DFT results

Ga₄Pd (space group #114) by r2SCAN meta-GGA => minimum Pd–Ga interatomic distance 2.60 angstrom
Ba₃Mn₂O₉Sc (space group #164) by r2SCAN+U => hyperbolic bandwidth 0.00 eV, average interband dielectric loss factor ε″ over the 800–2500 nm band 1.4
CrI₄K₂ (space group #139) by r2SCAN+U+rVV10 => potassium electric field gradient (Vzz) -0.48 ×10²¹ V/m², K quadrupolar asymmetry parameter ηQ 0.00, absolute value of the nuclear quadrupole coupling constant of potassium 0.704 MHz, highest zero-field quadrupole resonance frequency of the K nuclei 0.352 MHz, chromium electric field gradient (Vzz) 2.22 ×10²¹ V/m², Cr quadrupolar asymmetry parameter ηQ 0.00
KMo2O2F9 (space group P2/c) by r2SCAN+rVV10 => hole DOS mass mdh 11 m_e, effective valence band density of states (300 K) 8.9e+20 per cm³, valence-band separation Ev1 − Ev2 0.00 eV
Ga₂Sr₄Zn (space group #139) by r2SCAN meta-GGA => volume dependence of the magnetic moment, ∂ln m/∂ln V 3.29, B 26.0 GPa
La₃Pd₁₂Zr (space group #123) by r2SCAN meta-GGA => resistivity–mean free path product along the worst axis 27.6 ×10⁻¹⁶ Ω m²
Rh₃RuSi₄Sr₂ (space group #115) by r2SCAN meta-GGA => minimum Rh–Si interatomic distance 2.36 angstrom, minimum Ru–Si interatomic distance 2.36 angstrom, minimum Sr–Si interatomic distance 3.28 angstrom
Pd₂Sb₂Sr (space group #11) by r2SCAN meta-GGA => Sr 4d projected DOS at the Fermi level (states/eV per Sr atom) 0.33, Pd 4d projected DOS at the Fermi level (states/eV per Pd atom) 0.27, Sb 5s projected DOS at the Fermi level (states/eV per Sb atom) 0.047, Sb 5p projected DOS at the Fermi level (states/eV per Sb atom) 0.46
B₆Ba₇O₁₈Zr (space group #148) by r2SCAN meta-GGA => E_hull 0.0 meV atom⁻¹, cohesive energy 6.47 eV per atom, ρ 4.82 g/cc
P₃S₂SeY₆ (space group #12) by r2SCAN meta-GGA => Y 4d projected DOS at the Fermi level (states/eV per Y atom) 0.53, P 3p projected DOS at the Fermi level (states/eV per P atom) 0.070, Se 4p projected DOS at the Fermi level (states/eV per Se atom) 0.080, S 3p projected DOS at the Fermi level (states/eV per S atom) 0.072
Fe2F5·2H2O (space group C2/c) by HSE06 hybrid DFT => highest Fe on-site moment magnitude within atom-centered spheres 4.12 μB, highest F on-site moment magnitude within atom-centered spheres 0.11 μB; vs observed: Fe2F5(H2O)2 (phase not stated): ordered moment 3.86 μB (for Fe, 30 K, Fe2+, neutron powder diffraction)
SrIrSn2 (space group Cmcm) by r2SCAN meta-GGA => formation energy -0.6 eV per atom